AsSe in P-3m1 by r2SCAN+rVV10 → states at the Fermi level 0.011 per eV per atom
La₂ZnScSe₅ in Cmc2₁ by r2SCAN → states at the Fermi level 0.24 per eV per atom
LaMgPd₂Ga in I-4m2 by r2SCAN → states at the Fermi level 0.54 per eV per atom
Mg₄PdPtSi₂ in P-6m2 by r2SCAN → states at the Fermi level 0.25 per eV per atom
Ca₄Zn in I4/mmm by r2SCAN → states at the Fermi level 1.04 per eV per atom
LaZnGa₂ in Cmcm by r2SCAN → states at the Fermi level 0.38 per eV per atom
Hf₂ZrRu₃ in P-3m1 by r2SCAN → states at the Fermi level 0.17 per eV per atom
SrLa₅P₆ in C2/m by r2SCAN+rVV10 → states at the Fermi level 0.62 per eV per atom
Pd4CuAg in P4/mmm by r2SCAN → states at the Fermi level 0.89 per eV per atom
Au3Ga2Bi2 in C2/m by r2SCAN → states at the Fermi level 0.25 per eV per atom
YScCu10 in Pmmm by r2SCAN → states at the Fermi level 0.49 per eV per atom
Ti13Bi3 in Amm2 by r2SCAN → states at the Fermi level 0.57 per eV per atom
Pd8InGa2 in C2/m by r2SCAN → states at the Fermi level 0.36 per eV per atom
Mg₃Ni₂ in R-3 by r2SCAN → states at the Fermi level 0.50 per eV per atom
Fe₇Co in P2/m by r2SCAN → states at the Fermi level 0.63 per eV per atom
CaNi2P2 in I4/mmm by r2SCAN → states at the Fermi level 0.41 per eV per atom